Calculated properties

| formula | symmetry | system | method | remark | result |
|---|---|---|---|---|---|
| La2FeGe4 (lanthanum iron germanide) | Amm2 | - | DFT-r2SCAN | - | density of states within about 0.4 eV of the Fermi level 0.447 states/eV per atom; spin polarisation near the Fermi level -23.81 %; largest spin moment on one atom 2.448 μB |
| Sc4Si3 (scandium silicide) | I-43d | neutral B_i defect, 28-atom supercell | HSE03 | - | density of states within about 0.4 eV of the Fermi level 0.318 states/eV per atom |
| ErFe2Si2 (erbium iron silicide) | I4/mmm | - | TM | - | density of states within about 0.4 eV of the Fermi level 1.430 states/eV per atom; spin polarisation near the Fermi level -66.44 %; largest spin moment on one atom 2.653 μB |
| PdNi2Ge4 | R-3m | neutral Ge vacancy (6-fold site), 28-atom cell | HISS | - | density of states within about 0.4 eV of the Fermi level 0.271 states/eV per atom |
| La-Y-Co compound LaYCo4 | Pmmm | Rh_Co defect (site 2 of 2), 1 out of 16 | DFT-r2SCAN | - | density of states within about 0.4 eV of the Fermi level 0.659 states/eV per atom; spin polarisation near the Fermi level -18.69 %; net spin moment of the cell 18.08 μB; largest spin moment on one atom 1.629 μB |
| Hf3ZrSe3Te5 | P3m1 | neutral Hf_i defect, 48-atom supercell | HSEsol | - | density of states within about 0.4 eV of the Fermi level 0.227 states/eV per atom |
| A15 V3Sn | - | Ir_V defect, 1 out of 24 | DFT-PBEsol | - | density of states within about 0.4 eV of the Fermi level 1.176 states/eV per atom |
| MoBiO4 (molybdenum bismuth oxide) | Pnc2 | - | optB86b-vdW | - | density of states within about 0.4 eV of the Fermi level 0.330 states/eV per atom; spin polarisation near the Fermi level 40.96 %; largest spin moment on one atom 0.747 μB |
| TaMo3Se6Te2 | Cm | neutral Te_Mo defect (site 1 of 3), 24-atom supercell | rVV10 | doubtful: the average over energy may be far from the value at the Fermi level itself, and can even change the other way | density of states within about 0.4 eV of the Fermi level 0.292 states/eV per atom |
| CrTiTaC3 (chromium titanium tantalum carbide) | Cm | Mn_Cr defect (site 2 of 2), 1 out of 4 | HSEsol | doubtful: the cell isn't fully relaxed | density of states within about 0.4 eV of the Fermi level 0.129 states/eV per atom; spin polarisation near the Fermi level 4.86 %; net spin moment of the cell 0.251 μB; largest spin moment on one atom 2.775 μB |
| HfRh2Ga | P4/mmm | - | r2SCAN+SOC | - | density of states within about 0.4 eV of the Fermi level 0.447 states/eV per atom |
| Mo-Cr compound Mo3Cr | Pm-3n | neutral V_Cr defect, 32-atom supercell | r2SCAN-L | - | density of states within about 0.4 eV of the Fermi level 0.837 states/eV per atom |
| Ti2GaC MAX phase | P6_3/mmc | N_C defect, 1 out of 8 | r2SCAN+D3(BJ)-ATM | - | density of states within about 0.4 eV of the Fermi level 0.347 states/eV per atom |
| Zr-Cu-Al-Ga compound Zr4Cu4AlGa3 | P-43m | - | r2SCAN+SOC | - | density of states within about 0.4 eV of the Fermi level 0.193 states/eV per atom |
| FeNi6Ge (iron nickel germanide) | P4/mmm | - | BEEF-vdW | - | density of states within about 0.4 eV of the Fermi level 0.800 states/eV per atom; spin polarisation near the Fermi level -39.18 %; largest spin moment on one atom 2.922 μB |
| Ti-Ga-Sn compound Ti5Ga2Sn | Fmmm | Al_Sn defect, 1 out of 4 | DFT (LDA) | - | density of states within about 0.4 eV of the Fermi level 1.276 states/eV per atom |
| Y-Ni-Cu compound YNiCu | Pmma | neutral V_Ni defect, 24-atom supercell | SG4 | - | density of states within about 0.4 eV of the Fermi level 0.653 states/eV per atom |
| Nb-Pd-Au compound NbPd3Au5 | Imm2 | - | MS1 | - | density of states within about 0.4 eV of the Fermi level 0.632 states/eV per atom |
| HfPt9Zn2 | P4/mmm | Pd substituting for Pt (site 3 of 4), 1 in 18 | HSEsol | - | density of states within about 0.4 eV of the Fermi level 0.541 states/eV per atom |
| Co2HfSi2 (cobalt hafnium silicide) | I4/mmm | As_Co defect, 1 out of 10 | DFT-HSE06 | - | density of states within about 0.4 eV of the Fermi level 0.339 states/eV per atom |
| Fe-Co-Pt-Ni compound Fe2CoPt7Ni4 | P4mm | Cu_Ni defect (site 3 of 4), 25% Cu substitution | DFT-r2SCAN | - | density of states within about 0.4 eV of the Fermi level 0.835 states/eV per atom; spin polarisation near the Fermi level -55.60 %; net spin moment of the cell 13.57 μB; largest spin moment on one atom 3.283 μB |
| Au-Ag-In compound Au3Ag3In2 | Pmmm | - | OFR2 | - | density of states within about 0.4 eV of the Fermi level 0.285 states/eV per atom |
| Ti-Nb-Co compound TiNb3Co8 | P3m1 | Ta_Nb defect (next to 12 Co and 4 Nb), 1 out of 9 | DFT-r2SCAN | doubtful | density of states within about 0.4 eV of the Fermi level 1.212 states/eV per atom; spin polarisation near the Fermi level -20.70 %; net spin moment of the cell 36.04 μB; largest spin moment on one atom 1.775 μB |
| SrY2Ni4Ga2 | C2/m | neutral Ni vacancy (9-fold site), 27-atom cell | DFT-HSE06 | - | density of states within about 0.4 eV of the Fermi level 0.499 states/eV per atom |
| Rh3Bi2Se2 (rhodium bismuth selenide) | C2/m | P_Se defect, 25% P substitution | optB86b-vdW | - | density of states within about 0.4 eV of the Fermi level 0.496 states/eV per atom |
| Nb8AsP7 | Amm2 | Se_P defect (site 4 of 5), 1 out of 14 | r2SCAN+rVV10 | - | density of states within about 0.4 eV of the Fermi level 0.270 states/eV per atom |
| LaScHfPt2 | I-4m2 | Zr substituting for Hf, 20% Zr | DFT-PBEsol | - | density of states within about 0.4 eV of the Fermi level 0.828 states/eV per atom |
| TaPtS2Se2 | P3m1 | neutral V_Ta defect, 24-atom supercell | r2SCAN+SOC | - | density of states within about 0.4 eV of the Fermi level 0.278 states/eV per atom |
| Ta3GaC (tantalum gallium carbide) | Cmcm | Hf_Ta defect (15-fold site), 1 out of 18 | GAM | - | density of states within about 0.4 eV of the Fermi level 0.382 states/eV per atom |
| Sc2TiNbGe2 (scandium titanium niobium germanide) | P-4m2 | Y_Sc defect, 1 out of 8 | WC | - | density of states within about 0.4 eV of the Fermi level 0.780 states/eV per atom |
| melanothallite (Cu2OCl2) | - | - | SCAN | - | density of states within about 0.4 eV of the Fermi level 0.680 states/eV per atom |
| YAu2Al4Si | P4/nmm | - | r2SCAN+D3(BJ)-ATM+SOC | - | density of states within about 0.4 eV of the Fermi level 0.201 states/eV per atom |